First-principles data

m-ZrO2, complex formed by a substitutional Sc impurity at the Zr site and a substitutional Y impurity at the Zr site (Sc_Zr–Y_Zr), charge -1, spin 1/2, about C1 symmetry, nucleus: Zr with 7 O at 2.06 to 2.29 Å, 4.88 Å from the atom with the most spin by DD-PBE0 on HSE06 geometries (remark: this charge is never the stable one; the isotropic part is numerically unsure by about 3 MHz; the isotropic part lacks core polarization) -> a_iso(⁹¹Zr) -0.93 MHz